Computed values

rVV10 predicts that a 2D sheet of CrSeBr (chromium selenide bromide) (space group P3m1) (1L nanosheet) has an average nearest-neighbor distance ⟨d_NN⟩ of 2.554 angstrom, a height difference Δz between the highest and lowest atoms of 2.982 angstrom and a unit-cell parameter a of 3.644 angstrom. r2SCAN+rVV10+SOC gives Ca substituting for Zn in chalcopyrite ZnSnAs2 (space group I-42d) (1 in 8) an energy of substitution of -0.53 eV.